Calculated properties

Compound; Symmetry; System; expt.; Theory; Remark; Result
B4HfTa; R-3m; -; -; r2SCAN; -; magnetic moment 0.00 μB/atom
Ca2S4Sn; Cmmm; -; -; r²SCAN+rVV10; -; magnetic moment 0.00 μB/atom
Cu3Ni4V2; C2/m; -; -; r2SCAN; -; formation energy -0.11 eV/atom
InSb2Se; P-1; -; -; r²SCAN+rVV10; -; magnetic moment 0.00 μB/atom
Ho2O2Te (holmium oxytelluride); I4/mmm; -; -; r²SCAN+rVV10; -; "density 8.81 g/cm³; energy above competing phases -136 meV/atom"
AsClO4Sr2; Cmce; -; -; HSE06; -; calculated least direct gap 6.11 eV
La12MoO24Sn2Sr; P-1; -; -; HSE06; -; calculated band gap 1.57 eV
Mo3S14Se24W4; P3; -; -; HSE06+D3; -; magnetic moment 0.00 μB/atom
Ca3MgBi2I2; Cc; -; -; r2SCAN; -; magnetic moment 0.00 μB/atom
NiO24Ti11; Immm; -; -; HSE06; -; volume 10.2 Å³/atom
B4ReU; Cmmm; -; -; r2SCAN; -; volume 10.3 Å³/atom
Ni3Sn-type Pt3U; -; -; -; r2SCAN; -; "shear modulus 43 GPa; Young's modulus 120 GPa"
Na6Ba3Zr26N39; P1; -; -; r2SCAN; -; "density 5.35 g/cm³; energy above competing phases 41 meV/atom; cohesive energy 6.31 eV/atom; states at Fermi level 0.23 per eV per atom"
ThCr2Si2-type As2BaRu2; -; -; -; r2SCAN; -; "density 7.56 g/cm³; energy above competing phases -157 meV/atom; cohesive energy 4.89 eV/atom; states at Fermi level 0.34 per eV per atom"
PdSr8; Fm-3m; -; -; PBEsol; -; "mean linear thermal expansion at 300 K in the full quasi-harmonic approximation by PBEsol 20.2 10⁻⁶/K; share of the positive part of the expansion at 300 K that modes with a negative Grüneisen parameter cancel, by PBEsol 0.00 %"
cubic barium fluoride; -; -; bulk modulus 56.9 GPa (fluorite, single crystal, from stiffness constants); r²SCAN+rVV10; -; bulk modulus 64 GPa
Cu3Ti4Te8; P-3m1; -; -; r2SCAN; the magnetic order is undecided; magnetic moment 0.00 μB/atom
La2Mo2O9 (LAMOX); P1; -; -; HSE06; -; "calculated least direct gap 4.26 eV; calculated band gap with spin-orbit coupling 4.25 eV; density 5.47 g/cm³; energy above competing phases 36 meV/atom"
MgZnSe2; P-4m2; -; -; r2SCAN; -; magnetic moment 0.00 μB/atom
(30-32)-oriented FeGeMn surface; P-62m; -; -; r2SCAN; perhaps lowered by a distortion; surface energy 1.44 J/m2
Al6Tc; Cmcm; -; -; r2SCAN; -; formation energy -0.28 eV/atom
KVO2(OH)2 (potassium dihydrogen vanadate); P212121; -; -; r2SCAN; -; formation energy -1.95 eV/atom
CaO8S2Sr; Pmmn; -; -; HSE06; -; calculated band gap 7.80 eV
Li2S (lithium sulfide); P42/mnm; (310) facet; -; r2SCAN; perhaps lowered by a distortion; surface energy 0.45 J/m2
FeRe2; I4/mmm; spin-unpolarized; -; r2SCAN; -; "density 17.75 g/cm³; cohesive energy 5.99 eV/atom; states at Fermi level 2.585 per eV per atom"
Cs2Li2Ba2MgF10; I4/mmm; -; -; HSE06; -; calculated least direct gap 7.97 eV
Hg5N7Zr11; R3m; -; -; r2SCAN; -; magnetic moment 0.00 μB/atom
Ge2LiNa23O36Si9; P1; -; -; r2SCAN; -; "hole self-trapping energy 1.99 eV; depth of the self-trapped hole's level 3.93 eV"
LiNaSc2Te4; R3m; -; -; r²SCAN+rVV10; -; magnetic moment 0.00 μB/atom
(001)-oriented CoGaSc2 surface; Amm2; -; -; r2SCAN; -; adsorption energy of whole CH4 in r2SCAN -0.14 eV
W(N3)6 (tungsten hexaazide); P-3; (01-11) facet; -; r²SCAN+rVV10; perhaps lowered by a distortion; surface energy 0.13 J/m2
Ba6Br2HfNbO12Sc2; P4mm; -; -; r²SCAN+rVV10; -; "density 6.21 g/cm³; energy above competing phases 32 meV/atom; cohesive energy 6.35 eV/atom; states at Fermi level 0.08 per eV per atom"